crystal  case  functional  remark  activation energy E_a, referenced to the adsorbed state [eV]  energy of the TS referenced to the separated reactants [eV]  E_b,rev [eV]  largest cumulative energy rise between any state and a later one on the reaction pathway [eV]
Si0.5Ge0.5(100)-(2×1), with one Cl on each dimer atom  etch step Cl2(g) → Cl (held as an anion, near the surface but with no covalent bond to it) + Cl (on the site's own Si and its neighbour Ge), with the surface's Si-Ge parted (the first reaction of Cl2 near the Si-Si back bond of (*Ge)(*GeCl)(*Si)SiCl), 1.22 nm² cell  RPBE//r2SCAN+rVV10  r2SCAN+rVV10 missed its lab check on barriers; another bond may react more easily; one random arrangement of the alloy  1.00  1.12  0.42  1.12